First-principles data

diffusion of the pair of substitutional Ta and a vacancy on Si sites along the Σ11 (113)[1-10] symmetric tilt grain boundary in fluorite NiSi2 by r²SCAN (remark: not checked against measurements) -> point-defect segregation energy from bulk NiSi2 (negative if exothermic) -1.66 eV